Calculated properties

| compound | case | method | remark | result |
|---|---|---|---|---|
| α-quartz SiO2(0001) with a bare, siloxane-reconstructed surface | etch step (*O)2SiF2 + HF(g) + HF(g) → (*O)SiF3 + *OH + HF(g) (HF breaking the Si-O back bond, with a second HF as the proton's relay; once the site has reacted with 2 HF), simulation cell of 1.44 nm² | r²SCAN+rVV10 | charges from the smooth valence density | Bader effective charge of the reacting Si atom at the reaction's saddle point 3.29 e; Bader effective charge of the reacting O atom at the reaction's saddle point -1.56 e |
| hydroxylated α-Al2O3(0001) (15.3 bridging OH nm⁻²) | reaction O-H* + SiMe2(OMe)2 → O-SiMe2(OMe)* + MeOH (first ligand exchange), in-plane supercell area of 1.37 nm² | r²SCAN+rVV10 | charges from the smooth valence density | AIM charge of the reacting Si atom in the transition structure 3.02 e |